Calculations on the etch step (*N)2(*NH)SiF + HF(g) + H2O(g) → (*N)(*NH)SiF2 + *NH + H2O(g) (HF breaking the Si-N back bond (to *N), with H2O as the proton's relay) on β-Si₃N₄(0001) with a NH₂ coverage of 6.0 nm⁻² and a NH coverage of 6.0 nm⁻² (1.50 nm² cell) with RPBE//r2SCAN+rVV10 (remark: r2SCAN+rVV10 missed its lab check on barriers; a barrierless path may exist; a better way to the gas may need less; a higher saddle may lie on the way; the saddle covers only a later part of the step) yield an overall barrier (largest rise from any state to a later one, desorption included) of 1.47 eV.
Calculations on an H on metal at an O vacancy holding one H (charge -1; with two electrons trapped on metals) in amorphous In-Ga-Zn-O (In:Ga:Zn = 4:1:1) with LAK on r2SCAN geometries (remark: such values missed their lab check, which had only other elements; a learned potential made the glass; most sites may ionize in a larger cell; some sites aren't minima in HSE06; some sites include a lasting rearrangement of the glass; most sites are probably less stable than at charge +1) yield a size of the quadrupole coupling C_Q of ²H (mean over the 4 sites where it's bonded to 3 In) of 0.042 MHz, a size of the quadrupole coupling C_Q of ²H (mean over the 3 sites where it's bonded to 1 In and 1 Ga) of 0.083 MHz and a size of the quadrupole coupling C_Q of ²H (mean over the 4 sites where it's bonded to 1 In and 1 Zn) of 0.068 MHz.
With DD-RSH-CAM, we obtain for indium-site bismuth in AlIn₃As₄ (P4̄3m, no. 215) (an ordered alloy) a zero phonon line (hole capture at charge 0) of 0.79 eV, a relaxation energy (hole capture at charge 0) of 0.11 eV, an emission peak if radiative (hole capture at charge 0) of 0.68 eV and an emission width at 300 K (hole capture at charge 0) of 0.18 eV.
Calculations on a Si atom (bonded to 2 H and 2 N, and to O of the surface) of intact adsorbed SiH2(NEt2)2 on hydroxylated monoclinic HfO₂(1̄11) surface (2.3 terminal OH/nm², 2.3 bridging OH/nm²) (coverage 0.57 per nm²) with HSE06 ΔSCF on r2SCAN+rVV10 geometries (remark: its lab check passed, but had no case like this) yield a core-level Si 2p3/2 binding energy (from the vacuum level of the adsorbate-free surface, calibrated to one measured line) of 105.77 eV.